Simulation summary

Formula	System	Method	Remark	⁷¹Ga quadrupole coupling constant (C_Q) [MHz]
amorphous InGaZnO₄ with a low mass density of 4.75 g cm⁻³	Ga atom (bonded to 4 O; 3.85 Å from the defect) at an O vacancy (charge +2; the missing O was bonded to 2 In and 1 Ga; nearest metals In at 2.1 Å, In at 2.3 Å, Ga at 2.7 Å, Ga at 3.3 Å and Ga at 3.9 Å)	LAK on r2SCAN geometries	such values missed their lab check; a learned potential made the glass	-27.1